Simulation summary

clean Mo(110), reaction MoCl5 → MoCl4* + Cl* at a full inhibitor layer of bis(dimethylamino)dimethylsilane (bound by SiMe2(NMe2)2 → SiC6H17N2* + ½ H2; 2.0 per nm²), 1.54 nm² cell | optB88-vdW//r2SCAN+rVV10 (remark: not checked against measurements; other bonds change too; the inhibitors move aside, over an unknown barrier) | ΔE_rxn (separated reactants → adsorbed products) -6.00 eV
silicon-rich hydrogenated amorphous silicon nitride (SiN:H) with 13% H (modelled as Si52N56H16), reaction Si-H + H2O → Si-OH + H2 of one molecule with one Si-H bond, at one 1.49 Å bond picked as typical, with the attacked Si bonded to 1 H, 1 N and 2 Si, and the leaving H to 1 Si | r2SCAN+rVV10 (remark: this method missed its lab check on reaction energies; the glass is a bond-switching model) | reaction energy (relative to the gas-phase molecule and pristine glass, by-product in the gas phase, negative if exothermic) -1.03 eV
reaction CH3C(O)CC(CH2)O* + O* → CH3C(O)CC(CH)O* + OH* on the Ir(211) surface | r2SCAN+rVV10//rev-vdW-DF2 (remark: not checked against measurements) | surface reaction energy ΔE, each adsorbate in its own cell -0.16 eV
Y–O bond cleavage in YF2(H2O)-OY(OH)2(H2O) (a cluster model of Y2O3) by HCl in aqueous solution, 3 further explicit waters, etchant at 1 mol/L, its parts already together, a path on which the metal first binds the new group | PBE0-D3(BJ)/SMD//B3LYP-D4 (remark: this method missed its lab check; rough, as its top isn't a saddle; the metal has fewer neighbors than in many solids, so may react far more easily than its film; the metal may hold too few waters; ωB97M-V's barriers on metals are below measured ones; forms with a further bridge, which can be much lower, were left out) | effective activation Gibbs energy at 25 °C (maximum rise above the lowest preceding minimum, reactants included) 34.3 kJ mol⁻¹ | log10 of the Eyring rate constant per bond (s⁻¹) at 25 °C and 1 M preassociated etchant 6.8
free-standing (110) slab of tetragonal (P42/nmc) ZrO2 with 5 cation layers, indexed on a 3.6 × 3.6 × 5.2 Å cell, bare, held to its symmetry | HSE06 on r2SCAN+rVV10 geometries (remark: not checked against measurements) | parent bulk phase energy with the monoclinic (P21/c) bulk set to zero 95.3 meV per cation
dissociation of adsorbed AlH2(N(CH3)3) into adsorbed AlH2 and adsorbed N(CH3)3 on Al-terminated Al3Ti(110) | RPBE//rev-vdW-DF2 (remark: this method puts whole depositions too far uphill) | surface reaction energy ΔE, each adsorbate in its own cell 0.12 eV
Ge-doped tetragonal ZrO2 (P42/nmc) with 6.25% of the cation sites substituted, clamped to the polar phase's (111) plane at +1% biaxial strain, in its own lowest orientation, one quasi-random Zr30Ge2O64 cell | HSE06 on r2SCAN+rVV10 geometries (remark: the same calculation in r2SCAN+rVV10 missed its lab check) | energy relative to the polar orthorhombic Pca2_1 film -10.6 meV per formula unit
pair of neutral Pd and Cs atoms in vacuum, lowest electronic state found, spin-unrestricted | scalar-relativistic r2SCAN | expectation value of the total spin-squared operator S² at r = 2.4 Å 0.75
Si(100)-(2×1):Cl with Cl–Si–Si–Cl dimers, C atom (in C2H4; bonded to 2 H and C, and to Si of the surface; one of 2 alike) of reacted C2H4 (inserted into a surface Si-Si bond), coverage 0.85 per nm² | HSE06 ΔSCF on r2SCAN+rVV10 geometries (remark: other products may be lower) | C 1s core ionization energy (relative to the vacuum level of the surface with no adsorbate, calibrated using one experimental peak) 289.57 eV
the gas-phase reaction SiI3OCH3 → SiIOCH3 + I2 | PBE0-D3(BJ) | abs(ν_imag) at the TS 343 cm-1 | shortest Si-I distance in the transition state (breaking bond) 2.394 Å | longest Si-I distance in the transition state (breaking bond) 3.663 Å | d(I–I) at the saddle point for the bond being formed 3.531 Å
perovskite phase of BaSnO3, (111) film at +2% biaxial strain, space group R-3c, pseudocubic axes a ≤ b ≤ c, single domain at 0 K and fixed strain | DFT (LDA) (remark: not checked against measurements; functionals give different space groups) | out-of-plane εr between E = −1 and +1 MV/cm 20.5 | field-induced polarization perpendicular to the film at 1 MV/cm 1.73 μC cm⁻² | volumetric energy storage density (ESD) at 1 MV/cm applied across the film thickness 0.86 J/cm³
one Co atom on free-standing graphene with a single C vacancy, at 4% biaxial tension | RPBE on r2SCAN+rVV10 geometries (remark: the same calculation in r2SCAN+rVV10 missed its lab check) | binding strength at the deepest site, measured from the isolated atom (positive if bound) 7.54 eV | saddle-point energy for permeation relative to the free atom -5.98 eV | energy at the global minimum site vs. adatom on the pristine sheet -6.74 eV | transition-state energy for passing through the sheet, relative to an adatom on the pristine sheet -5.17 eV
cubic Ni3Al [Pm-3m], interstitial chlorine atom, under 1 bar of Cl2, if no compound forms | r2SCAN+rVV10 on rescaled r2SCAN geometries (remark: not checked against measurements; run without spin, though r2SCAN would give the crystal moments; the small cell strains the interstitial, raising its energy) | log₁₀ solubility of Cl (Cl/host atomic ratio) at 100 °C -59.2 | log₁₀ solubility of Cl (Cl/host atomic ratio) at 400 °C -34.8 | log₁₀ solubility of Cl (Cl/host atomic ratio) at 800 °C -23.5
amorphous Al2O3 surface at a coverage of 7.2 OH per nm², F atom (bonded to C; one of 2 alike) of intact adsorbed CF2, coverage 0.90 per nm² | PBEsol ΔSCF on r2SCAN+rVV10 geometries (remark: not checked against measurements; one small patch, and a learned potential made the glass; the surface is metastable, as it has a lower form; at best metastable, as a reacted form is lower; a bond of the surface opens) | chemical shift ΔEb of the fluorine 1s binding energy relative to fluorine bonded to carbon in CF2 vapour -4.59 eV
gaseous Sn(OH)4, name: tetrahydroxotin | binary-encounter-Bethe (BEB) theory on Hartree-Fock orbitals with an ωB97M-V threshold (remark: not checked against measurements) | total electron-impact ionization cross section at the peak 9.73 Å² | electron energy at which the ionization cross section peaks 93 eV
the gas-phase ligand exchange Ir(acac)(CO)2 + AlI3 → IrI(CO)2 + Al(acac)I2, acac: acetylacetonate | PBE0-D3(BJ) on a saddle from the learned potential OrbMol-v2 (remark: not checked against measurements; DFT didn't confirm this saddle) | TS electronic energy relative to the isolated reactants (singlet surface, step 2 of 2) -126.0 kJ mol⁻¹